First-principles data

* Sr2CuInO3S (P4/nmm): HSE06 formation energy -1.9 eV per atom
* Ba$_{3}$Zn$_{2}$As$_{4}$ (C2/m): r2SCAN formation energy -1.1 eV per atom
* Sc$_{4}$Si$_{3}$ (I$\bar{4}$3d): HSE06 formation energy -0.8 eV per atom
* Si$_{3}$As$_{4}$ (Fd$\bar{3}$m): r2SCAN formation energy 0.1 eV per atom
* YAlCl$_{6}$ (C2): r2SCAN+D3(BJ) formation energy -2.2 eV per atom
* LiC (Immm): MACE-MPA-0 (machine-learned potential) formation energy -0.1 eV per atom; vs experiment: formation enthalpy -59.5 kJ/mol for Li2C2 (orthorhombic, 298.15 K)
* LaN (P6$_{3}$/mmc): HSE06 (remark: doubtful: it includes the strain energy of another functional's geometry) formation energy -1.4 eV per atom; vs experiment: LaN (Fm-3m): formation enthalpy -301.7 kJ/mol (298 K)
* Rb$_{2}$AuAgSe$_{2}$ (C2/m): PET-OMAD-S (machine-learned potential) formation energy -0.7 eV per atom
* ZrTiMn$_{4}$ (F$\bar{4}$3m): r2SCAN (remark: doubtful) formation energy 0.0 eV per atom
* Y$_{6}$Zn$_{2}$Al$_{3}$In (I4mm): SG4 formation energy -0.4 eV per atom
* LaRh$_{2}$Zn$_{3}$ (P6/mmm): HSE06 formation energy -0.6 eV per atom
* BaCa$_{3}$Te$_{4}$ (Pm$\bar{3}$m): PBEsol formation energy -1.6 eV per atom
* FrTl2NbS4 (I-42m): PBEsol formation energy -0.8 eV per atom
* Cs$_{2}$HgTe$_{2}$ (I4/mmm): PBEsol+D3(BJ) formation energy -0.7 eV per atom
* KLiCdO$_{2}$ (P3m1): LDA (remark: doubtful: it includes the strain energy of another functional's geometry) formation energy -1.5 eV per atom
* SrPtP2 (P2/m): OFR2 formation energy -1.0 eV per atom